Computed values

[HSE06-D3(BJ) on r²SCAN+rVV10 geometries] bilayer of GaSe-type GaInS2 (S-Ga-In-S from the bottom) on GaSe-type GaInS2 (S-In-Ga-S from the bottom) sliding from AbbA BccB to AbbA CaaC stacking, atomic planes listed from the bottom, A/B/C for anions and a/b/c for cations (remark: not checked against measurements): change in the electrostatic potential step (vacuum above minus below) = -8.6 mV, switchable 2D polarization (half the magnitude of the change in the vertical dipole per area) = 0.038 pC/m